C_O + H near the interface of amorphous HfO2 on amorphous InGaZnO4, 0.9 Å into the a-InGaZnO4 from interface 1
functional: TASK
remark: one site in one model; shallow levels aren't counted; the passivant doesn't stay bonded at the defect; includes a wider rearrangement of the stack; its depth differs with its charge
stable charge state at the a-InGaZnO4 VBM: 7 e
stable charge state at the CBM of amorphous InGaZnO4: 3 e

hydroxylated monoclinic HfO2(-111), with 2.3 terminal OH, 2.3 bridging OH and 2.3 H2O per nm², O atom (bonded to H and C; accepting an H bond from O, donating an H bond to O) of intact adsorbed hexafluoroacetylacetone (enol), coverage 0.76 per nm²
functional: HSE06 ΔSCF on r²SCAN+rVV10 geometries
remark: its lab check passed, but had no case like this; at best metastable, as a reacted form is lower; a bond of the surface opens
O 1s binding energy (referenced to the vacuum level of the adsorbate-free surface, calibrated to one measured line): 537.61 eV
binding energy offset of the oxygen 1s photoemission peak from the substrate's own peak: 2.89 eV

atomic H adsorbed on Rh(111) precovered with 9.9 F per nm², 1.01 nm² cell
functional: r²SCAN+rVV10//rev-vdW-DF2
remark: the same calculation in rev-vdW-DF2 missed its lab check on clean surfaces; the slab's lower magnetic state isn't used
ΔEf (vs. H2(g)): -0.38 eV
change in adsorption energy relative to the clean surface (positive = weaker binding): 0.25 eV

the first transition state in the aqueous cleavage of the B-N bond of B(NH2)(OH)-NHB(NH2)2 (a cluster model of boron nitride) by HF, 3 further explicit waters, etchant at 1 mol/L, associative path; at this point: B-F forms
functional: B3LYP-D4/C-PCM
B-N bond distance (bond to the leaving group): 1.417 Å
imag. freq. (abs. value): 104 cm⁻¹
internuclear distance of the nascent B–F bond: 2.265 Å
entering group–reaction centre–leaving group angle: 102 °

H_i in a-Sn-Zn-O (Sn:Zn = 1:1), sample-averaged, Fermi level at the conduction band minimum (n-type limit), ½H2 reference
functional: DD-PBE0
remark: a learned potential made the glass; not checked against measurements
site-minimum formation energy, charge +1: -0.90 eV
most-stable-site formation energy (charge -1, only hydridic H counted at -1): 0.50 eV

amorphous Ga-Zn oxide (Ga:Zn = 1:1), Zn atom (with a share of the trapped electrons; neighbours O at 1.93, 2.13 and 2.21 Å; nearest metal Ga at 2.39 Å; 1.84 Å from the defect) at an O vacancy (charge 0; the missing O was bonded to 2 Ga and 1 Zn; nearest metals Ga at 1.4 Å, Zn at 1.8 Å, Ga at 2.0 Å, Zn at 3.1 Å and Zn at 3.2 Å)
functional: LAK on r²SCAN geometries
remark: such values missed their lab check; a learned potential made the glass
nuclear quadrupole coupling constant C_Q of ⁶⁷Zn: 25.5 MHz
EFG asymmetry parameter η: 0.76

a-InZnO (In:Zn = 1:3), Zn atom (neighbours O at 1.95, 1.98, 1.99 and 2.07 Å; nearest metal Zn at 2.81 Å; 2.43 Å from the defect) at interstitial H (charge +1; as a hydroxyl; nearest metals Zn at 2.4 Å, Zn at 2.4 Å, Zn at 2.6 Å, In at 2.6 Å and In at 2.9 Å)
functional: HSE06 ΔSCF on r²SCAN geometries
remark: not checked against measurements; a learned potential made the glass; without the cell's charged background, about 0.2 eV higher per unit of positive charge
ΔEB(Zn 2p) with respect to the pristine-film Zn average: 0.04 eV

amorphous InGaZnO_x (In/Ga/Zn molar ratio 1/1/2), Zn atom (bonded to 4 O; 2.02 Å from the defect) at an O vacancy (charge +2; the missing O was bonded to 1 In and 2 Zn; nearest metals Zn at 2.0 Å, Zn at 2.4 Å, In at 2.7 Å, Ga at 3.1 Å and Ga at 3.5 Å)
functional: LAK on r²SCAN geometries
remark: such values missed their lab check; a learned potential made the glass
nuclear quadrupole coupling constant C_Q of ⁶⁷Zn: 22.4 MHz

clean Ir(111) surface, band of the rock of CH3 bonded to N (the 3rd highest in wavenumber of 3 such; 5 modes per cell) at the reacting site after the step Ti(NMe2)4 → Ti(NMe2)3* + NMe2*, simulation cell of 1.0 nm²
functional: r²SCAN+rVV10
remark: such values missed their lab check in r2SCAN+rVV10; the product may have lower forms
harmonic vibrational frequency (intensity-weighted average): 1071 cm⁻¹
harmonic band position after H → D exchange: 822 cm⁻¹

a-InZnO (In:Zn = 1:2), O atom (bonded to 1 In and 2 Zn at 1.88 to 2.10 Å), no defects, quench #4
functional: LAK on r²SCAN geometries
remark: such values missed their lab check; a learned potential made the glass
¹⁷O NMR quadrupolar coupling parameter C_Q: 2.65 MHz

ordered In0.25Al0.75As (P-43m), In-site vanadium, atomically ordered alloy
functional: r²SCAN with HSE06 band edges
remark: this method missed its lab check on levels
zero-phonon line for hole capture in charge state -1: 1.70 eV
Franck–Condon relaxation energy on hole trapping by the -1 charge state: 0.16 eV
mean phonon energy ħω for hole capture at q = -1: 28 meV
lower bound on the Huang–Rhys factor S for hole capture in charge state -1: 5.5
classical barrier for nonradiative hole capture in charge state -1: 3.78 eV
luminescence band width at room temperature for capture of a hole by the defect with charge -1: 0.22 eV

reaction Ru(CH2CHCHCH2)(PhEt)* → Ru(PhEt)* + CH2CHCHCH2* on Ru(0001) precovered with 7.5 CO per nm², 1.59 nm² cell, PhEt: ethylbenzene
functional: rev-vdW-DF2
remark: this method missed its lab check on clean surfaces' barriers; an adsorbate's ring lies on the surface, and has nearly left its metal; an adsorbed state may be short-lived; a lower path may have been missed; only an estimate, as no saddle converged
activation energy from the adsorbed reactant: 1.90 eV

a-InGaO (In:Ga = 2:1), O atom (bonded to 2 In and 1 Ga; 3.96 Å from the defect) at two interstitial H from a split H2 (charge 0; as one H on metal and a hydroxyl; the metals nearest to either H are In at 1.8 Å, Ga at 2.6 Å, In at 2.7 Å, In at 2.7 Å and In at 2.8 Å)
functional: HSE06 on r²SCAN geometries
remark: such values missed their lab check; a learned potential made the glass
¹⁷O NMR quadrupolar coupling parameter C_Q: 6.35 MHz

W–O bond cleavage in WO2(OH)-OWO2OH (a cluster model of WO3) by HF in aqueous solution, 6 additional explicit water molecules, 1 M etchant, alternative to the lowest pathway found, incoming group binds to the metal first
functional: PBE0-D3(BJ)/SMD//B3LYP-D4
remark: this method missed its lab check; the vibrations don't confirm a saddle; the metal has fewer neighbors than in many solids, so may react far more easily than its film; the metal may hold too few waters; ωB97M-V's barriers on metals are below measured ones; forms with a further bridge, which can be much lower, were left out
Gibbs energy of activation at 25 °C taken as the largest increase from the reactants or any preceding minimum: 65.4 kJ mol⁻¹

reaction SiH4* → SiH3* + H* on Co/Si-terminated CoSi(100) precovered with 1.9 (Cp) per nm², A = 1.56 nm²
functional: rev-vdW-DF2
Si-H separation at the saddle point for the dissociating bond: 2.28 Å
magnitude of the imaginary frequency at the transition state in the rigid-slab approximation: 406 cm⁻¹
net atomic Bader charges summed over the adsorbate in the transition state: -0.14 e
ZPE correction to the forward barrier: -0.07 eV

a bilayer of GaSe-type Ga2SeTe (Se-Ga-Ga-Te from the bottom) on GaSe-type Ga2SeTe (Te-Ga-Ga-Se from the bottom) in AbbA CbbC stacking, sites lettered from the bottom, anions in capitals
functional: r²SCAN+rVV10
remark: not checked against measurements
valence band maximum with respect to the top-side vacuum level, at 0.07 of the Γ→K distance: -5.186 eV
projected weight of the highest-energy valence band state on layer 1 from the bottom: 50 %
projected weight of the highest-energy valence band state on layer 2 from the bottom: 50 %
vacuum-aligned CBM at the Gamma point (top-side vacuum reference): -3.784 eV
proportion of the conduction-band-edge state localised in layer 1 from the bottom: 50 %
proportion of the conduction-band-edge state localised in layer 2 from the bottom: 50 %

oxidative addition reaction IrH(PF3)3 + HI → IrH2I(PF3)3 in the gas phase
functional: ωB97M-V//ωB97X-D3(BJ)
remark: this method missed its lab check on transition metals' reaction enthalpies
heat of reaction ΔH at 298 K: -169.5 kJ mol⁻¹
molar Gibbs energy change on reaction at 100 °C and a pressure of 1 bar: -105.9 kJ mol⁻¹
molar Gibbs energy change on reaction at 200 °C and a pressure of 1 bar: -88.1 kJ mol⁻¹
molar Gibbs energy change on reaction at 300 °C and a pressure of 1 bar: -70.3 kJ mol⁻¹
molar Gibbs energy change on reaction at 400 °C and a pressure of 1 bar: -52.5 kJ mol⁻¹

zinc-blende GaAs (F-43m), Si on Ga's site next to a vacancy of Ga, charge -2, Cs symmetry, local vibrational mode: the 3rd highest of 3
functional: r2SCAN
fractional contribution of the defect's silicon atom to the kinetic energy of the mode: 0.81
KE(As)/KE(mode) for As at 2.42 Å from defect Si (higher ratio of 2 such atoms): 0.07
fractional contribution to the mode's kinetic energy from the smaller contributor of 2 arsenic atoms 2.42 Å from the defect's silicon: 0.07
tilt of the defect Si atom's oscillation direction away from ⟨110⟩: 1 °

hexafluoroacetylacetone (enol form) adsorbed on clean Pd(111), not dissociated, surface concentration 0.95E14 cm-2
functional: r²SCAN+rVV10
remark: this method missed its lab check
adsorption energy (negative if bound): -1.84 eV

C (Fd-3m), interstitial Na at the Lomer edge dislocation, Burgers vector 1/2⟨110⟩, line along ⟨110⟩, glide plane (001), core structure: 5/7 ring, one defect per 10.1 Å of line
functional: r2SCAN
remark: this method missed its lab check in Si; the crystal between the cell's cores is strongly sheared
binding energy to the dislocation (positive = attractive) at a Fermi level 0.05 eV above the VBM: 9.44 eV
binding energy to the dislocation (positive = attractive) at a Fermi level 3.5 eV above the VBM: 12.16 eV

SiO2, recoiling Si atom, α-quartz lattice, CN = 4 (O), N_atoms = 180, T = 0 K, angle of recoil to [11-20] ≈ 3°, to an outward bond vector = 56°, impact parameter b = 0.3 Å for Si at 4.9 Å along the recoil direction, E_PKA = 35.7 eV, single run
functional: r²SCAN molecular dynamics
number of surviving O vacancies: 0.00
number of surviving Si vacancies: 0.00
residual misplaced atom count (interstitial, shifted or anti-site): 6
number of same-species replacements: 0.00
final PKA distance d_final from its starting site: 1.5 Å

reaction SiHCl3* → SiHCl2* + Cl* on Si-terminated MnP-type RhSi(011) (axes b < a < c) precovered with 7.6 Cl per nm², A = 1.58 nm²
functional: r²SCAN+rVV10//rev-vdW-DF2
remark: the same calculation in rev-vdW-DF2 missed its lab check on clean surfaces' barriers; the layer rearranges into a higher form than its reference, and a lower one may exist
activation energy from the adsorbed reactant: 2.17 eV
apparent activation energy relative to the gas-phase reactant: 1.82 eV

bare Ta(110) surface, ordered monolayer of the phosphonic acid C12H24F3O3P (R-PO(OH)2 → RPO3H* + ½ H2, R = 12,12,12-trifluorododecyl), molecular coverage 3.72 nm⁻², 2 per periodic cell
functional: rev-vdW-DF2
remark: this kind of calculation missed its lab check; such tilts were far too large
average cant angle of the tails, measured from the surface normal: 47.5 °

monoclinic ZrO2 (P2_1/c), La_Zr-H_i, charge -1, spin 1/2, about C1 symmetry, nucleus: Zr with 7 O at 2.06 to 2.28 Å, 3.58 Å from the atom with the most spin
functional: PBEsol on HSE06 geometries
remark: not checked against measurements; this charge is never the stable one
⁹¹Zr nuclear quadrupole coupling constant (NQCC): -17.6 MHz

wurtzite GaN (P6_3mc), Li_Ga-Si_Ga, ground-state configuration in each charge state
functional: DD-r²SCAN
remark: its two charges lie on unlike sites or axes; not checked against measurements
transition level ε(+1/0) measured from the VBM: 0.51 eV
rate of change with pressure of ET − EV for the (+1/0) level: -7 meV/GPa
d(EC − ET)/dp, +1/0 level: 45 meV/GPa

beta-Ga2O3 (C2/m), Al on Ga's site next to Zn on Ga's site, charge +1, spin 1, on the Ga site with 4 O at a mean 1.84 Å and the Ga site with 6 O at a mean 2.00 Å, about C1 symmetry, nucleus: Ga with 4 O at 1.81 to 1.91 Å, 4.82 Å from the atom with the most spin
functional: PBEsol on HSE06 geometries
e²qQ/h for ⁶⁹Ga: 25.1 MHz
net unpaired spin inside the atomic Voronoi polyhedron: -0.003 electrons

AlN(10-10), with one NH2 on each top Al and one H on each top N, reaction N-AlH2(NMe3)* + NH3 → N-AlH(NH2)(NMe3)* + H2 (co-reactant's ligand exchange; following N-H* + AlH3(NMe3) → N-AlH2(NMe3)* + H2; the grafted Al is bonded to one N and two NH2 of the surface), 0.93 nm² cell
functional: RPBE//r²SCAN+rVV10
remark: not checked against measurements; other bonds change too
E_rxn (non-interacting reactants to non-interacting products): -0.49 eV
desorption energy of the gas-phase product: -0.04 eV

W-for-Ru substitution at the CSL interface of RuAl(110) and TiN(111) (N-terminated), on the most open Ru position, 1 solute per 1.64 nm², 13:21 surface-cell ratio, 11.3° in-plane rotation, TiN under 1.7% and -1.2% strain
functional: r2SCAN
remark: not checked against measurements; an idealized interface, with no sites tried inside the TiN
segregation energy from substitutional solution in the RuAl bulk (negative when the solute is bound): -0.48 eV

bare cubic TaN(100), recoil ejection of N from the surface, recoil of the topmost N atom (5 N-Ta bonds to the surface) at 25° to the outward normal, random open azimuth, 0.77 nm² supercell at 0 K
functional: r²SCAN+rVV10 on r²SCAN geometries
remark: not checked against measurements; r2SCAN probably overstates the slab's magnetism
single-point removal energy of neutral N with no geometry optimization: 7.56 eV

4H-SiC (P63mc), vacancy of Si next to interstitial H, on the quasi-cubic site of Si, net spin 1 μB at charge -2 and 0 μB at charge -3
functional: HISS
remark: such values missed their lab check
relaxation energy in charge state -2, from the equilibrium geometry of charge state -3: 0.46 eV
Huang–Rhys factor in charge state -2, starting from the geometry of charge state -3: 6.1
effective vibrational quantum ħΩ at charge -2 along the generalized coordinate Q between charge states -2 and -3: 69 meV
relaxation energy in charge state -3, from the equilibrium geometry of charge state -2: 0.48 eV
Huang–Rhys factor in charge state -3, starting from the geometry of charge state -2: 6.1
effective vibrational quantum ħΩ at charge -3 along the generalized coordinate Q between charge states -2 and -3: 73 meV

Mg-Zr co-doped wurtzite AlN with 16.7% Mg and 16.7% Zr on the cation sites, (0001) film under -1% biaxial strain, one quasirandom Al32Mg8Zr8N48 supercell, lowest of the unconstrained polarization-reversal paths found, 48 f.u. reversed
functional: HSE06 on r²SCAN+rVV10 geometries
remark: not checked against measurements
switching barrier Eb: 62.6 meV per formula unit

amorphous In-Ga-Zn oxide (In:Ga:Zn = 3:1:1), O atom (of a hydroxyl; neighbours Zn at 2.00 Å (which has 4 O), In at 2.24 Å (5 O), In at 2.52 Å (5 O); H at 0.992 Å; 0.99 Å from the defect) at an O vacancy holding two H (charge +2; as one H on metal and a hydroxyl; the missing O was bonded to 3 In and 1 Zn; nearest metals In at 2.1 Å, In at 2.2 Å, Zn at 2.7 Å, In at 2.7 Å and Zn at 2.9 Å)
functional: HSE06 on r²SCAN geometries
remark: such values missed their lab check; a learned potential made the glass
¹⁷O NMR quadrupolar coupling parameter C_Q: -3.57 MHz
EFG asymmetry parameter η: 0.50